With transition-state theory on PBEsol with r2SCAN+rVV10's prefactor, we obtain for a single adatom of Cu on W(110) with one quarter of its top-layer sites taken by Ni (remark: not checked against measurements; the added element's arrangement is assumed) an adatom hop rate per path along the easy diffusion direction at 25 °C of 1400 s⁻¹, an adatom hop rate per path along the easy diffusion direction at 100 °C of 100000 s⁻¹, an adatom hop rate per path along the easy diffusion direction at 250 °C of 1.3e+07 s⁻¹ and an adatom hop rate per path along the easy diffusion direction at 400 °C of 2e+08 s⁻¹.

With rev-vdW-DF2 on r2SCAN+rVV10 geometries, we obtain for the reaction Si-F + H2O → Si-OH + HF of one molecule with one Si-F bond in FSG (SiOF) with 7 at.% F (modeled as Si36F8O68) (lowest of all such bonds tested) (remark: the same calculation in r2SCAN+rVV10 missed its lab check on reaction energies; the glass is a bond-switching model) an energy of reaction (referenced to the free gas and pristine glass, with the byproduct desorbed to the gas phase, negative when favorable) of 0.21 eV.

With rev-vdW-DF2, we obtain for CH3C(CH2)CH3_ads on ruthenium (10-15) (remark: this method missed its lab check) an adsorption energy ΔE_ads (exothermic negative) of -1.80 eV and a ΔE_f [CH4(g)/H2(g) reference] of 1.50 eV.

With r²SCAN, we obtain for wurtzite AlN doped with 16.7% B on the cation sites ((0001) film, biaxial strain ε = +3%, one quasi-random cation arrangement in an Al40B8N48 cell) (remark: the same calculation in r2SCAN+rVV10 missed its lab check) a thickness-mode electromechanical coupling coefficient kt² of 13.3 %.